Computed values

We ran DFT-r2SCAN on V$_{6}$MnAl [No. 200] and found that its R at λ = 450 nm is 56 %, its R at λ = 550 nm is 63 %, its R at λ = 633 nm is 65 % and its R at λ = 650 nm is 66 %.